Compound & Space group & System & Method & Result \\
\hline
InGa4P5 & R3m & - & GFN1-xTB (tight binding) & wavenumber of the lowest-lying optical phonon at the Brillouin zone centre (negative if imaginary) 42.76 cm⁻¹ \\
ordered TlCl$_{0.5}$I$_{0.5}$ & Amm2, orthorhombic & under uniaxial strain of -4.5% in the [100] direction, other dimensions fixed & GGA-PBEsol & effective mass of electrons 0.29 m_e \\
brunogeierite (GeFe$_2$O$_4$) & - & (111)-plane biaxial strain: +0.75% & GGA-PBEsol & magnetization M 1.1 μB/atom \\
MoSiC2 & P3m1 & - & GGA-PBEsol & mean density of states in a window of roughly ±0.2 eV centred on E$_F$ 0.425 states/eV per atom \\